First-principles data

amorphous Ge32Sb27Te41 / r2SCAN with HSE06's shift (remark: a learned potential made the glass; this method failed a lab check: Tauc gap, between like materials) / calculated optical gap E_opt from Tauc extrapolation: 0.408 eV
HfAlScMgOx glass (Hf:Al:Sc:Mg = 58:17:15:10) / r2SCAN with HSE06's shift (remark: a learned potential made the glass) / calculated optical gap E_opt from Tauc extrapolation: 5.653 eV / n(633 nm): 2.000
tantalum germanium oxide glass (Ge/(Ta+Ge) = 0.22) / r2SCAN with HSE06's shift (remark: a learned potential made the glass) / calculated optical gap E_opt from Tauc extrapolation: 4.714 eV / n(633 nm): 2.016
Si-B-O-N glass (cation ratio Si:B = 82:18, N/(N+O) = 0.31) / r2SCAN with HSE06's shift (remark: a learned potential made the glass) / calculated optical gap E_opt from Tauc extrapolation: 5.991 eV / n(633 nm): 1.628